Calculated properties

We ran GGA-PBEsol on Y2TlGaO6 [#146] (remark: doubtful) and found that its hole effective mass (harmonic mean over directions) is 2.087 m0.
We ran GGA-PBE on CSiO4 [#216] (remark: doubtful) and found that its hole effective mass (harmonic mean over directions) is 1.435 m0.
We ran GGA-PBEsol on PbAl2ZrO6 [#44] and found that its hole effective mass (harmonic mean over directions) is 1.208 m0.
We ran PBEsol+D3(BJ) on CsSrCl3 [#63] (+1.5% (100) biaxial strain, out-of-plane dimension fixed) (remark: doubtful: it relaxed to a cell whose proportions differ from the given one's by over 8%) and found that its hole effective mass (harmonic mean over directions) is 1.524 m0, its total energy per atom referenced to zero strain is 3.054 meV per atom and its mean in-plane stress (negative in compression) is 1.041 GPa.
When Sr2ScNbO6 [#38] is calculated with LDA (remark: doubtful), the hole effective mass (harmonic mean over directions) is 1.429 m0.
When BaSrTi2O6 [#123] (applied [110]–[001] shear of +4.5%) is calculated with GGA-PBE (remark: doubtful), the hole effective mass (harmonic mean over directions) is 1.203 m0.
When Sc3In2N5 [R-3m] is calculated with PBE+rVV10L, the hole effective mass (harmonic mean over directions) is 0.413 m0.
When Ga2Al3As5 [#160] (biaxially strained by -4.5% in the (10-10) plane) is calculated with LDA, the hole effective mass (harmonic mean over directions) is 0.146 m0.
We ran GGA-PBE on NaCu3OS [#160] (remark: doubtful) and found that its hole effective mass (harmonic mean over directions) is 1.133 m0.
When 6H-SiC [P63mc] is calculated with GGA-PBEsol, the hole effective mass (harmonic mean over directions) is 0.624 m0. Experimentally, SiC (P63mc) has a hole mass of 1 m_e (6H).
When InGa2AlO6 [Cm] (at 3 GPa) is calculated with r²SCAN (remark: doubtful), the hole effective mass (harmonic mean over directions) is 5.309 m0.
When MgGeO3 [#155] (biaxially strained by +1.6% in the (11-20) plane) is calculated with r²SCAN (remark: doubtful), the hole effective mass (harmonic mean over directions) is 2.460 m0.
We ran GGA-PBEsol on CdHg2Te3 [C2] (+1.5% uniaxial strain along [100]) and found that its hole effective mass (harmonic mean over directions) is 0.553 m0, its total energy per atom referenced to zero strain is 0.750 meV per atom and its tension-positive uniaxial stress is 0.514 GPa.
When CsLiTa2O6 [#123] is calculated with GGA-PBEsol (remark: doubtful), the hole effective mass (harmonic mean over directions) is 0.980 m0.
We ran GGA-PBE on CdZnSSe [#25] and found that its hole effective mass (harmonic mean over directions) is 0.261 m0.
We ran GGA-PBEsol on TlGaZr2O6 [Amm2] and found that its hole effective mass (harmonic mean over directions) is 0.980 m0.
When ilmenite-type MgSnO3 [#148] (at 2.5 GPa) is calculated with rSCAN, the hole effective mass (harmonic mean over directions) is 1.864 m0.
When Ge2SnN4 [#6] is calculated with GGA-PBEsol (remark: doubtful), the hole effective mass (harmonic mean over directions) is 3.238 m0.
When Zn3GaAlO6 [#160] (+3% axial strain in the [0001] direction) is calculated with GGA-PBEsol, the hole effective mass (harmonic mean over directions) is 1.081 m0, the total energy per atom referenced to zero strain is 7.016 meV per atom and the tension-positive uniaxial stress is 7.127 GPa.
When GeSnS3Se [#156] (constrained to the TiSnS3Se lattice) is calculated with PBE+D3(BJ) (remark: doubtful: the gap is so narrow that the bands may be inverted), the hole effective mass (harmonic mean over directions) is 0.710 m0.
When Sn4SSe2Te [Pm] is calculated with optB88-vdW, the hole effective mass (harmonic mean over directions) is 0.656 m0.
When MgSiO3 [Pbcn] is calculated with LDA (remark: doubtful), the hole effective mass (harmonic mean over directions) is 2.551 m0.
When Ti2N2O [#36] is calculated with RPBE (remark: doubtful), the hole effective mass (harmonic mean over directions) is 1.859 m0.
When Sn2GeSiO8 [#6] (biaxially strained by +1.5% in the (001) plane) is calculated with GGA-PBEsol, the hole effective mass (harmonic mean over directions) is 1.502 m0, the total energy per atom referenced to zero strain is 4.200 meV per atom and the mean in-plane stress (negative in compression) is 4.533 GPa.
We ran GGA-PBE on LaLuAl2O6 [#123] (at 3 GPa) (remark: doubtful) and found that its hole effective mass (harmonic mean over directions) is 0.898 m0.
We ran PBE+D3(BJ) on Al2SeS [#156] (at 4.5 GPa) and found that its hole effective mass (harmonic mean over directions) is 0.408 m0.
When Sn9Ge3O16 [C222] (on the lattice of Sn9Pb3O16) is calculated with PW91 (remark: doubtful), the hole effective mass (harmonic mean over directions) is 1.659 m0.
When low-cristobalite GaPO4 (-0.8% axial strain in the [010] direction) is calculated with LDA, the hole effective mass (harmonic mean over directions) is 3.468 m0.
When K2Be2AsP [#187] is calculated with GGA-PBEsol, the hole effective mass (harmonic mean over directions) is 0.355 m0, the modulus of rigidity (Hill average) is 34.22 GPa, the Hill Young's modulus E_H is 81.94 GPa, the elastic modulus C11 is 130.7 GPa and the elastic modulus C12 is 30.02 GPa.
We ran optB88-vdW on Sr2ZnWO6 [#14] (remark: doubtful) and found that its hole effective mass (harmonic mean over directions) is 0.837 m0.
When CaPbZr2O6 [#25] (at 2.5 GPa) is calculated with GGA-PBE (remark: doubtful), the hole effective mass (harmonic mean over directions) is 2.381 m0.
When GaAlS3 [#12] is calculated with vdW-DF-C09 (remark: doubtful), the hole effective mass (harmonic mean over directions) is 0.475 m0.